Calculated properties

compound; system; method; remark; result
bare Pt(111) surface; one impact of a neutral 4 eV Xe atom, 45° off normal, 0 K slab, initial line of flight 0.70 and 1.57 Å from two Pt atoms of the top layer, depth z positive into the slab from the outermost host atom; r²SCAN molecular dynamics; one trajectory, not a mean; "projectile kinetic energy at 1.3 fs 4.05 eV; projectile kinetic energy at 27.2 fs 4.09 eV; projectile kinetic energy at 53.7 fs 4.11 eV; projectile kinetic energy at 80.2 fs 4.00 eV; projectile kinetic energy at 107.5 fs 3.53 eV; projectile kinetic energy at 137.1 fs 2.58 eV"
bare W(110) surface; one impact of a neutral 5 eV H atom, θ_i = 0° from the normal, aim point 0.1 Å off the topmost W, impact parameter b = 0.10 Å (top W) and 1.48 Å (W, 2.1 Å deep), T_slab = 0 K, depth = 0 at the topmost host atom, positive downward; r²SCAN molecular dynamics; "one trajectory, not a mean; leaves out the loss to the electrons, which may be larger"; "projectile kinetic energy at 0.3 fs 5.41 eV; projectile kinetic energy at 2.2 fs 6.64 eV; projectile kinetic energy at 3.9 fs 7.10 eV; projectile kinetic energy at 5.9 fs 0.04 eV; projectile kinetic energy at 6.8 fs 3.63 eV; projectile kinetic energy at 8.7 fs 7.13 eV"
bare monoclinic HfO2(-111); one impact of a neutral 25 eV Cl atom, incident along the normal, on a line that passes 0.80 Å from O 1.2 Å below the top and 1.59 Å from Hf 1.2 Å below the top, slab at 0 K, depths below the host's highest atom, negative above it; r²SCAN molecular dynamics; one trajectory, not a mean; "projectile kinetic energy at 0.8 fs 25.16 eV; projectile kinetic energy at 6.1 fs 25.34 eV; projectile kinetic energy at 11.5 fs 25.55 eV; projectile kinetic energy at 16.8 fs 25.09 eV; projectile kinetic energy at 22.3 fs 21.94 eV; projectile kinetic energy at 28.8 fs 11.09 eV"
bare Si(100)-p(2×2) surface with asymmetric dimers; one impact of a neutral 25 eV Ar atom, incident along the normal, on a line that passes 1.31 Å from Si 0.7 Å below the top and 0.90 Å from Si 1.4 Å below the top, slab at 0 K, depths below the host's highest atom, negative above it; r²SCAN molecular dynamics; one trajectory, not a mean; "projectile kinetic energy at 1.2 fs 25.02 eV; projectile kinetic energy at 7.1 fs 24.92 eV; projectile kinetic energy at 13 fs 24.27 eV; projectile kinetic energy at 19.1 fs 21.74 eV; projectile kinetic energy at 25.9 fs 14.22 eV; projectile kinetic energy at 27.5 fs 12.21 eV"